Calculated properties

compound & system & theory & remark & binding energy Eb of the zirconium 3d5/2 level with respect to the vacuum level of the surface without adsorbates (calibrated to one measured line) [eV] \\
\hline
hydroxylated monoclinic ZrO2(-111), with 4.5 bridging OH per nm² & surface Zr atom (bonded to 6 O, and to F of the adsorbate; 1.5 Å below the adsorbate-free surface's top heavy atom; one of 2 alike) beside reacted ClF3 (split into ClF (on O) and 2 × F (on Zr)), coverage 0.75 per nm² & HSE06 ΔSCF on r2SCAN+rVV10 geometries & its lab check passed, but had no case like this; its calibration, in a metal, may not carry over; other products may be lower; less sure for a transition metal in a compound & 186.24 \\
α-cristobalite SiO2(101) slab with single (Q3) silanols at a coverage of 4.9 nm⁻² & Zr atom (in C9H17N2Zr; bonded to 2 N and 5 C, and to O of the surface) of the adsorbed product of the step O-H* + ZrCp(NMe2)3 → O-Zr(C5H5)(NMe2)2* + HNMe2, coverage 0.61 × 10¹⁴ cm⁻² & r2SCAN ΔSCF on r2SCAN+rVV10 geometries & its lab check passed, but had no case like this; its calibration, in a metal, may not carry over; the product may have lower forms; less sure for a transition metal in a compound & 186.42 \\